First-principles data

formula  symmetry  case  theory  remark  result
Sn₂OFBr  Cmme  +3.6% shear strain between [010] and [001]  r²SCAN  -  ⟨dNN⟩ 2.408 Å; shortest center-to-vertex distance in the Sn coordination polyhedron 2.235 Å; longest Sn–neighbour distance in the first coordination sphere 2.654 Å
Hg₄STe₃  Amm2  -  r²SCAN  doubtful: two programs disagree under PBEsol  ⟨dNN⟩ 2.707 Å; length of lattice vector c 12.79 Å
MnAu₂Ga  Fm3̄m  +2.4% uniaxial strain along [110], other dimensions held  r²SCAN  -  ⟨dNN⟩ 2.769 Å; shortest center-to-vertex distance in the Au coordination polyhedron 2.765 Å; longest Au–neighbour distance in the first coordination sphere 2.826 Å
MgZnS2  P3m1  +3% uniaxial strain along [1-100], other dimensions held  r²SCAN  -  ⟨dNN⟩ 2.383 Å; shortest center-to-vertex distance in the S coordination polyhedron 2.351 Å; longest S–neighbour distance in the first coordination sphere 2.481 Å
BeTe  F-43m  +1.12% shear strain between [110] and [001]  r²SCAN  -  ⟨dNN⟩ 2.445 Å; shortest center-to-vertex distance in the Te coordination polyhedron 2.445 Å; longest Te–neighbour distance in the first coordination sphere 2.459 Å
alpha-AgGaO₂  R3̄m  +4.5% shear strain between [11-20] and [0001]  HSE06  -  ⟨dNN⟩ 2.021 Å; shortest center-to-vertex distance in the Ga coordination polyhedron 1.996 Å; longest Ga–neighbour distance in the first coordination sphere 2.000 Å
TiNbGaAl  Pmmm  +2% biaxial strain in the (100) plane, other dimensions held  r²SCAN  -  ⟨dNN⟩ 2.828 Å; shortest center-to-vertex distance in the Al coordination polyhedron 2.828 Å; longest Al–neighbour distance in the first coordination sphere 2.918 Å
BaTe  Pm3̄m  -1.5% biaxial strain in the (001) plane, other dimensions held  r²SCAN  -  ⟨dNN⟩ 3.637 Å; shortest center-to-vertex distance in the Te coordination polyhedron 3.637 Å; longest Te–neighbour distance in the first coordination sphere 3.637 Å
Ru₂TiCN₂  I4/mmm  on the lattice of Hf2TiCN2  r²SCAN  -  ⟨dNN⟩ 2.154 Å; average Ru-site bond length (6 nearest neighbors) 2.241 Å
TeSe₂  R3̄m  +1.5% uniaxial strain along [1-100], other dimensions held  HSE06+D3  -  ⟨dNN⟩ 2.794 Å; shortest center-to-vertex distance in the Te coordination polyhedron 2.794 Å; longest Te–neighbour distance in the first coordination sphere 2.800 Å
LiO₈  C2  -1.6% biaxial strain in the (001) plane  r²SCAN  doubtful  ⟨dNN⟩ 1.318 Å; shortest center-to-vertex distance in the O coordination polyhedron 1.207 Å; longest O–neighbour distance in the first coordination sphere 1.232 Å
Ga₅PAs₃Sb  R3m  on the lattice of In5PAs3Sb  r²SCAN  -  ⟨dNN⟩ 2.621 Å; average Ga-site bond length (4 nearest neighbors) 2.669 Å